Simulation summary

Formula & Symmetry & Theory & net spin magnetic moment including spin–orbit interaction [μB per formula unit] \\
\hline
Rb6PtSn & Amm2 & r2SCAN & 0.21 \\